transition-state theory on ωB97M-V//r2SCAN+rVV10 run on amorphous SiO2 with 4.1 OH per nm², bis(ethylcyclopentadienyl)ruthenium adsorbed on a full inhibitor layer of butyltrihydroxysilane (bound by Si(nBu)(OH)3 + H* → SiC4H11O2* + H2O; 2.8 per nm²), less one molecule per cell,, 1.45 nm² cell (remark: not checked against measurements; one patch of a glass that a learned potential made; the slab has a lower form; with estimated vibrations) finished: E_a(molecular desorption, 250 °C) in the Arrhenius rate law = 1.02 eV, log10(k_des/s⁻¹) for molecular desorption at 150 °C = 6.1, log10(k_des/s⁻¹) for molecular desorption at 250 °C = 8.4, log10(k_des/s⁻¹) for molecular desorption at 350 °C = 10.0